* InAlO3 (space group R3c, #161): PBEsol static dielectric constant 13.2
* ordered Sn0.1Ge0.1Si0.8 (space group P1, #1): PBEsol (remark: doubtful) static dielectric constant 14.7
* ordered Sc0.5Al0.5N (space group Pmn2_1, #31): PBEsol static dielectric constant 17.0
* ordered Sc0.6In0.4N (space group R-3m, #166): LDA static dielectric constant 42.6
* ordered Sn1.5GeSi0.5N4 (space group Pm, #6): PBEsol (remark: doubtful) static dielectric constant 15.0
* ordered In0.5Ga0.5AlO3 (space group R3, #146): PBE static dielectric constant 13.7
* akimotoite (magnesium metasilicate): PBE static dielectric constant 10.0 [lab value: MgSiO3 (phase not stated): static permittivity 6 (ceramic, at 1 MHz)]
* tetragonal sodium tetrathioantimonate (space group P-42_1c, #114): PBE static dielectric constant 13.3
* CeSiO4 (cerium(IV) orthosilicate) (space group I4_1/amd, #141): PBE static dielectric constant 23.9
* ordered SrHf0.5Zr0.5O3 (space group P4/mbm, #127): PBEsol static dielectric constant 40.5
* ordered Mg0.75Cd0.25O (space group P-43m, #215): PBE+D3(BJ) static dielectric constant 6.7
* calcite-type zinc(II) carbonate: PBE static dielectric constant 10.8 [lab value: static permittivity 9.5 (smithsonite)]
* YLuO3 (space group R3c, #161): PBE static dielectric constant 16.2
* ordered Mg0.25Zn0.75O (space group Pm-3m, #221): PBEsol static dielectric constant 20.3
* SiSe2 (silicon(IV) selenide) (space group Ibam, #72): PBE+D3(BJ) static dielectric constant 7.0
* SnGe2N4 (space group I-42d, #122): r2SCAN static dielectric constant 14.3